Calculated properties

The initial uptake of MoO2Cl2 after the inhibitor pivalic acid (100 Pa; a full layer wherever it stays) on bare Mo(110) versus amorphous SiO2 with 4.1 OH per nm² (precursor at 10 Pa) was studied in transition-state theory on r²SCAN+rVV10 (no better than guessing on published processes) (remark: this method missed its lab check on sticking probabilities; first steps on ideal surfaces, not a film's selectivity; one patch of a glass that a learned potential made; the limits are for a further step that takes 1 s or no time; the slab has a lower form; this approach missed its lab check on selectivity), where its lower limit of log10 of the uptake-rate ratio Mo(110)/SiO<sub>2</sub> at 250 °C equals 0.7 and its upper limit of the log10 uptake-rate ratio Mo(110)/SiO<sub>2</sub> at 250 °C equals 5.0.